DFT results

We ran DFT-r2SCAN on CW (P-6m2) (WC prototype, [0001] compression, all other stresses zero) and found that its change in volume when compressed to 12% strain is -6.8 %, its change in volume when compressed to 14% strain is -7.7 %, its change in volume when compressed to 16% strain is -8.3 %, its change in volume when compressed to 18% strain is -8.0 %, its change in volume when compressed to 19% strain is -7.0 % and its change in volume when compressed to 20% strain is -5.7 %.